Simulation summary

PBEsol predicts that the indium scandium nitride InScN2 (P-3m1, no. 164) (P-3m1-ordered, unlike-pair fraction 25%) has an enthalpy of formation of -0.9 eV per atom.

BEEF-vdW gives In5N3Sb2 (R3m) (remark: doubtful: it includes the strain energy of another functional's geometry) an enthalpy of formation of 0.2 eV per atom.

r2SCAN predicts that the Ag-Au compound AgAu (Pmma, no. 51) has an enthalpy of formation of -0.1 eV per atom. When Ag0.5Au0.5 (alloy, Fm-3m) is measured, the formation enthalpy is -0.0412 eV/atom (solid solution).

r2SCAN predicts that RbBe4P3 (R-3m) has an enthalpy of formation of -0.4 eV per atom.

PBEsol gives monoclinic NiCo2Se4 (C2/m) an enthalpy of formation of -0.3 eV per atom.

HSE06 gives the Nb-Al-Mo compound Nb3Al2Mo4 (P-3m1, no. 164) an enthalpy of formation of -0.1 eV per atom.

PBEsol gives the Ca-In compound CaIn3 (Pm-3m, no. 221) an enthalpy of formation of -0.4 eV per atom.

HSE06 predicts that the nickel silver copper antimonide Ni3AgCu2Sb2 (R3m, no. 160) (remark: doubtful: it includes the strain energy of another functional's geometry) has an enthalpy of formation of 0.0 eV per atom.

PBEsol predicts that Ti4InN3 (P63/mmc) has an enthalpy of formation of -1.6 eV per atom.

PBEsol gives the palladium nickel boride PdNi2B (Cmcm, no. 63) an enthalpy of formation of -0.3 eV per atom.

HSE06 predicts that Hg5CdS3Se3 (P3m1, no. 156) (remark: doubtful: it includes the strain energy of another functional's geometry) has an enthalpy of formation of -0.3 eV per atom.

MACE-MPA-0 (machine-learned potential) predicts that Sr2Sb2O2Se3 (C2/m) has an enthalpy of formation of -1.6 eV per atom.

PBEsol predicts that MgHg2S2Se (Cmc21, no. 36) has an enthalpy of formation of -0.5 eV per atom.

r2SCAN predicts that the cobalt bismuth oxide CoBiO (R-3m, no. 166) has an enthalpy of formation of -0.5 eV per atom.

PBEsol gives the platinum cobalt silicide Pt2Co3Si4 (P3m1, no. 156) an enthalpy of formation of -0.4 eV per atom.

r2SCAN+rVV10 predicts that CS2 (P-3m1, no. 164) has an enthalpy of formation of 1.4 eV per atom.